Computed values

Ti5Co (P63/mmc), (10-10) surface, 4.7 Å film
functional: BEEF-vdW
remark: doubtful: it includes the strain energy of another functional's geometry
surface energy: 1.85 J/m2

Sc6AsS5 (C2/m), (010) surface, 11.0 Å film
functional: BEEF-vdW
remark: doubtful: it includes the strain energy of another functional's geometry
surface energy: 1.01 J/m2

Mg2SeTe(11-20) slab (#156), 13.2 Å thick
functional: HSE06
surface energy: 0.33 J/m2

In2MnS6Zr2(010) slab (#12), 16.3 Å thick
functional: PBEsol
remark: not the ground state
surface energy: 0.85 J/m2

La2Ni2O5(101) slab (#84), 8.3 Å thick
functional: HSE06
surface energy: 1.20 J/m2

VCrIrSi (F-43m), (110) surface, 6.2 Å film
functional: PET-OMat-S (machine-learned potential)
surface energy: 2.07 J/m2

GeHfO4(101) slab (#88), 13.2 Å thick
functional: MACE-MPA-0 (machine-learned potential)
surface energy: 1.40 J/m2

Cs2PdS2 (Cmc21), (100) surface, 5.5 Å film
functional: r2SCAN+D3(BJ)
surface energy: 0.71 J/m2

TiW (Cmme), (110) surface, 7.7 Å film
functional: EAM (force field)
surface energy: 2.16 J/m2

Ag5Au6In(001) slab (#71), 18.2 Å thick
functional: HSEsol
remark: doubtful: it includes the strain energy of another functional's geometry
surface energy: 1.18 J/m2

211 MAX phase AlCTa2(10-10) slab, 10.6 Å thick
functional: r2SCAN
surface energy: 3.17 J/m2

PbSe2(100) slab (#140), 9.6 Å thick
functional: r2SCAN
surface energy: 0.38 J/m2